| formula | symmetry | theory | result |
|---|---|---|---|
| C2H6N2O | P2_12_12_1, orthorhombic | r2SCAN+rVV10 | hole effective mass along [010] 8.8 m_0; hole effective mass along the c axis 10 m_0; m*h,a 49 m_0 |
| scheelite-type HoCrO4 | - | r2SCAN+U | hole effective mass in the ab plane 3.6 m_0; hole effective mass along the c axis 37 m_0 |
| LiBeAsO4 | I-4, tetragonal | r2SCAN | hole effective mass in the ab plane 3.6 m_0; hole effective mass along the c axis 5.6 m_0 |
| RbCu2ThCl8 | P-1, triclinic | r2SCAN+rVV10 | effective mass of holes at an angle of 5° to [101] 5.0 m_0; effective mass of holes at an angle of 20° to [10−1] 34 m_0 |
| KCdGeP2 | P-1, triclinic | r2SCAN+rVV10 | valence-band hole effective mass at an angle of 15° to the reciprocal axis c* 0.47 m_0; effective mass of holes at 11° to the b-axis 1.3 m_0; mh* (⊥ bc plane) 44 m_0 |
| K3La3CeS8 | R-3m, rhombohedral | r2SCAN+rVV10 | hole effective mass in the ab plane 2.8 m_0; hole effective mass along the c axis 14 m_0 |
| buetschliite-type K2Mn(SeO3)2 | - | r2SCAN+U | hole effective mass in the ab plane 1.7 m_0; hole effective mass along the c axis 10 m_0 |
| CsTiS2 | Ama2, orthorhombic | r2SCAN+rVV10 | m*h,a 3.0 m_0 |
| Ba3Sr3As2P4 | P-62m | r2SCAN+rVV10 | hole effective mass in the ab plane 1.5 m_0; hole effective mass along the c axis 0.51 m_0 |
| C10H10AgBF4N4S | P2_12_12, orthorhombic | r2SCAN+rVV10 | hole effective mass along [010] 10 m_0; m*h,a 12 m_0; hole effective mass along the c axis 21 m_0 |
| C11H14N4O7 | P-1 | r2SCAN+rVV10 | m*h,a 2.8 m_0 |
| SrO2 | I4/mmm, tetragonal | r2SCAN | hole effective mass in the ab plane 5.1 m_0; hole effective mass along the c axis 1.4 m_0 |
| SrLa2H8 | Immm | r2SCAN | m*h,a 0.27 m_0; hole effective mass along [010] 0.63 m_0; hole effective mass along the c axis 0.97 m_0 |
| ZnInAlTe2Se2 | P1, triclinic | r2SCAN+rVV10 | effective mass of holes at an angle of 14° to [1−11] 0.18 m_0; effective hole mass along a direction 9° from the a axis 0.89 m_0; effective mass of holes at 18° to the ac-plane normal 3.9 m_0 |
| Na3MnCr3S8 | R-3m | r2SCAN | hole effective mass in the ab plane 4.3 m_0; hole effective mass along the c axis 21 m_0 |
| Ba2NdMoO6 | C2/m, monoclinic | r2SCAN+U | hole effective mass along [010] 3.3 m_0; effective mass of holes along c* 3.4 m_0; m*h,a 39 m_0 |
| Tl3Sc(PO4)2 | P-3m1, trigonal | r2SCAN | hole effective mass in the ab plane 6.6 m_0; hole effective mass along the c axis 3.8 m_0 |
| Tl5ScS4 | C2/m | r2SCAN+rVV10 | valence-band hole effective mass at an angle of 23° to the reciprocal axis c* 0.31 m_0; hole effective mass along [010] 0.74 m_0; effective mass of holes at an angle of 2° to [10−1] 0.94 m_0 |
| Li2CdRuF8 | Cmmm, orthorhombic | r2SCAN | hole effective mass along [010] 24 m_0 |
| Sb2Se2S | R-3m, rhombohedral | r2SCAN+rVV10 | hole effective mass in the ab plane 0.23 m_0; hole effective mass along the c axis 0.14 m_0 |
| HgNiCl5 | C2/c | r2SCAN+U+rVV10 | effective mass of holes at an angle of 6° to [101] 2.5 m_0; hole effective mass along [010] 8.4 m_0; effective mass of holes at an angle of 8° to [10−1] 10 m_0 |
| RbPrW2O8 | C2/c | r2SCAN | hole effective mass at 2° from the c axis 3.0 m_0; effective mass of holes at 2° to the bc-plane normal 7.9 m_0; hole effective mass along [010] 28 m_0 |
| C6H7AuN4 | P-1 | r2SCAN+rVV10 | effective mass of holes at an angle of 15° to [110] 1.6 m_0; effective mass of holes at an angle of 16° to [011] 6.6 m_0; effective mass of holes at an angle of 11° to [1−11] 40 m_0 |
| Rb2Co(SO4)2·6H2O Tutton's salt | - | r2SCAN+U | hole effective mass along the c axis 34 m_0 |
| C10H24Br3HgN | P-1, triclinic | r2SCAN+rVV10 | effective mass of holes at an angle of 11° to [101] 0.74 m_0; effective mass of holes at an angle of 12° to [10−1] 4.0 m_0 |
| Rb3GePSe7 | P-1 | r2SCAN+rVV10 | effective mass of holes at an angle of 28° to [1−11] 4.8 m_0; effective mass of holes at an angle of 13° to [11−1] 7.6 m_0; effective mass of holes at an angle of 7° to [011] 14 m_0 |
| AgScF4 | P21/c | r2SCAN | valence-band hole effective mass at an angle of 12° to the reciprocal axis c* 3.6 m_0; hole effective mass along [010] 3.8 m_0; effective hole mass along a direction 12° from the a axis 7.0 m_0 |
| Cs4AgI3 | Cmmm, orthorhombic | r2SCAN+rVV10 | hole effective mass along the c axis 1.5 m_0; hole effective mass along [010] 18 m_0 |
| Tl2TcBr4Cl2 | C2/m, monoclinic | r2SCAN+rVV10 | hole effective mass at 9° from the c axis 1.4 m_0; hole effective mass along [010] 2.7 m_0; effective mass of holes at 9° to the bc-plane normal 3.0 m_0 |
| YCu2InO4 | P-3m1 | r2SCAN | hole effective mass in the ab plane 2.3 m_0; hole effective mass along the c axis 16 m_0 |
| VOCl3 | Pnma, orthorhombic | r2SCAN+rVV10 | m*h,a 2.2 m_0; hole effective mass along [010] 2.6 m_0; hole effective mass along the c axis 8.7 m_0 |
| C10H8Br2CuN2 | C2/c | r2SCAN+rVV10 | effective mass of holes at an angle of 24° to [101] 2.3 m_0; hole effective mass along [010] 9.0 m_0; effective mass of holes at an angle of 19° to [10−1] 41 m_0 |